DFT results

| crystal | system | method | nearest Mo neighbor distance of the Sn solute [Å] | Bader charge of the tin solute [e] | Voronoi polyhedral volume of the Sn solute atom [Å³] |
|---|---|---|---|---|---|
| Sn at the Σ5 (310)[001] symmetric tilt grain boundary in bcc Mo | most stable site, one solute atom per 0.78 nm² | r2SCAN | 2.71 | -0.22 | 18.5 |